bilayer of SnSSe (Se-Sn-S from the bottom) on GaSe with its upper layer shifted 1/6 of the cell's long diagonal from AbbA AcB stacking, stacking letters from the bottom up, uppercase anions and lowercase cations, common strained lattice, AbbA BaC at a shift of 1/3 by r2SCAN+rVV10 (remark: not checked against measurements) -> sliding energy relative to the AbbA BaC registry 43.85 meV per unit cell, interlayer distance between facing atomic planes 3.629 Å, change in electrostatic potential from the bottom vacuum to the top vacuum -339.7 mV
an antiparallel bilayer of MgCl2 on GaS midway between AbbA BaC and AbbA CbA stacking, sites lettered from the bottom, anions in capitals, strained to a common lattice by HSE06-D3(BJ) on r2SCAN+rVV10 geometries (remark: not checked against measurements; sensitive to the layer spacing, which this method didn't relax) -> sliding energy relative to the AbbA BaC registry 12.79 meV per unit cell